DFT (r2SCAN) predicts that a Zn atom (bonded to 4 O; 2.38 Å from the defect) at interstitial H (charge +1; as a hydroxyl; nearest metals Zn at 2.4 Å, Zn at 2.4 Å, In at 2.5 Å, Zn at 2.8 Å and In at 2.9 Å) in amorphous In-Ga-Zn oxide (In:Ga:Zn = 5:1:6) (remark: not checked against measurements; a learned potential made the glass; without the cell's charged background, about 0.2 eV higher per unit of positive charge; with the core hole its sign may differ) has an initial-state Zn 1s core-level binding energy shift relative to the Zn average in the defect-free film of 0.13 eV and an initial-state zinc 1s core-electron binding energy minus that of the same atom without the defect of -0.03 eV.
r²SCAN on HSE06 geometries gives the Al_Si–In_Si complex in diamond cubic Si (charge -1, spin 1/2, about C3v symmetry, nucleus: Al with 3 Si at 2.39 to 2.40 Å and 1 In at 2.71 Å, part of the defect and with the most spin) (remark: the isotropic part lacks core polarization) an isotropic hyperfine parameter a for ²⁷Al of 60.9 MHz and a ²⁷Al dipolar hyperfine coupling b (A∥ = a_iso + 2b) of 31.0 MHz.
DFT (r2SCAN) gives the Hf_Ga–V_Ga complex in hexagonal GaN (most stable configuration on the diffusion path) (remark: a rival form or path lies close; not checked against measurements) a lowest eigenvalue of the elastic dipole tensor in charge state -2, with the Fermi level at the VBM (positive for lattice expansion) of 4.1 eV, an intermediate principal value of the elastic dipole tensor (positive = expansive) for charge state -2, Fermi level at the VBM of 11.5 eV and an elastic dipole tensor, max. principal value (q = -2, EF at VBM, > 0 for expansion) of 12.8 eV.
harmonic transition-state theory on rev-vdW-DF2 predicts that *CNH → *CN + *H on NbSi2(10-12) (Si-terminated) (remark: this method missed its lab check on barriers; the surface itself rearranges) has a log10(k1/s⁻¹), forward step, T = 200 °C of 0.9, a log10(k1/s⁻¹), forward step, T = 300 °C of 3.2, a log10(k1/s⁻¹), forward step, T = 400 °C of 4.8 and a log10 of the reverse rate constant in s⁻¹ at 300 °C, per site at unit coverages of 3.3.
one-shot HSE06 on r²SCAN+rVV10 orbitals and geometries gives a free-standing (001) slab of monoclinic (P21/c) HfO2 with 6 cation layers (NH groups replacing surface oxygen one for one, 2 per 26 Å² on each face) (remark: not checked against measurements; sensitive to the arrangement of H; the k-mesh can miss a band edge) a χ (bulk CBM, two-surface average) of 0.81 eV.
r²SCAN-D4//ωB97X-D3(BJ) gives the gas-phase dissociative ionization e⁻ + LuH → Lu⁺ + H + 2 e⁻ (remark: not checked against measurements) a 0 K thermochemical threshold energy of 8.79 eV.
r²SCAN + Boltzmann transport predicts that H-phase Ti2AlC (remark: this method missed its lab check) has a λa at 295 K, electron mean free path from (ρλ)_a/ρph,a of 15.0 nm, a c-axis electron mean free path at 295 K, ρλ/ρph of 16.0 nm, an electron mean free path along [100], weighted by contribution to the current, at 295 K of 15.7 nm and a current-weighted average electronic mean free path in the c direction at 295 K of 16.5 nm.
HSE06+rVV10 on r²SCAN+rVV10 geometries predicts that single Mo adatom on a free-standing pristine 1H-MoS2 monolayer (remark: the same calculation in r2SCAN+rVV10 missed its lab check; a lower state that displaces an atom of the sheet isn't counted) has an adsorption energy at the most stable site, relative to the isolated atom (positive = bound) of 1.67 eV.
DFT (PBEsol) predicts that wurtzite Al0.67Sc0.33N with Be on 2.08% of the cation sites and O on 2.08% of the anion sites (stress-free, one quasi-random Al31Sc16BeN47O cell, uniform polarization reversal through the layered hexagonal structure) (remark: not checked against measurements) has a transition-state energy for polarization switching, relative to the initial polar state of 57.6 meV per formula unit, an energy difference between the reversed and initial states at fixed dopant positions of 1.5 meV per formula unit and a c-axis spontaneous polarization, half the polarization change on switching of 107.9 μC/cm2.
hybrid DFT (HSE06) predicts that a Si atom (bonded to 1 O at 1.66 Å and 2 Si at 2.35 Å; 0.0 Å from the defect's centre; 0.4 Å into the Si from the Si/SiO2 interface at the channel's lower face) at a Si dangling bond (backed by two Si and one O) (charge 0; spin moment 1 μB; 0.4 Å into the Si from the Si/SiO2 interface at the channel's lower face) in a stack of HfO2/SiO2:N/Si(001) (remark: one small model of the interface) has a net charge on Si from ground-state IAO population analysis of 0.53 e.
a collision-limit estimate on ωB97M(2)//PBE0-D3(BJ) predicts that the gas-phase reaction Ga(CH2tBu)Cl2 → GaCl2 + CH2tBu (remark: not checked against measurements) has a maximum possible log10 k∞ at 200 °C, k∞ in s⁻¹ of -14.6, a maximum possible log10 k∞ at 300 °C, k∞ in s⁻¹ of -8.5 and a maximum possible log10 k∞ at 400 °C, k∞ in s⁻¹ of -4.2.
DFT (PBEsol) gives the band of the O-H stretch of hydrogen-bonded OH bonded to two Al (the 4th highest in wavenumber of 4 such; one mode per cell) at the reacting site before the step O-H* + O-MoF5* → (O)2MoF4* + HF (earlier: MoF6 binds at O-H and loses F as HF) on OH-terminated α-Al2O3(0001) with 15.3 bridging OH nm⁻² (simulation cell of 1.4 nm²) (remark: such values missed their lab check in r2SCAN+rVV10) a vibrational frequency in the harmonic approximation of 3417 cm-1.
CCSD(T)//ωB97X-D3(BJ) gives the gas-phase dissociative ionization e⁻ + ZnEt(SH) → ZnEt⁺ + SH + 2 e⁻ (remark: not checked against measurements) a 0 K thermochemical threshold energy of 10.68 eV.
RPBE gives the interface between bcc Mo(110) and C40-type NbSi2(0001) (stacking from bottom to top, 11:4 coincidence cell, strain ≤ 2.4%, close-packed rows rotated by 11° from one crystal to the next) (remark: the same calculation in r2SCAN missed its lab check; an idealized interface) an interfacial work of adhesion, NbSi2 overlayer on Mo of 3.68 J m⁻².
one-shot HSE06 on r²SCAN+rVV10 orbitals and geometries gives a substrate-free Hf0.5Zr0.5O2 film with a thickness of 6 cation layers, cut parallel to the (011) plane of the polar Pca21 crystal (polar axis along c, alternating Hf and Zr planes, 1 OH⁻ adsorbed on the positive surface and 1 H⁺ on the negative surface per 37 Å² cell) (remark: not checked against measurements; sensitive to the arrangement of H) an ionization potential change ΔI compared with the bare slab (bulk valence band top to vacuum level, both faces averaged) of -0.15 eV.
optB88-vdW//rev-vdW-DF2 predicts that breakdown of P2 already adsorbed on mixed aluminum/cobalt-terminated CoAl(110) into 2 adsorbed phosphorus atoms (remark: the same calculation in rev-vdW-DF2 missed its lab check; the saddle has no imaginary mode on a rigid slab) has an activation barrier relative to the adsorbed reactant of 0.15 eV.